Computed values

LDA gives a substitutional Zr impurity at the Al site (site 2 of 2) in D022 VAl3 (with 6.67% zirconium) a density of states within about 0.4 eV of the Fermi level of 0.498 states/eV per atom.